| crystal | space group | functional | theoretical band gap [eV] |
|---|---|---|---|
| ZrAuAl intermetallic | P-6m2 | GAM | 0.00 |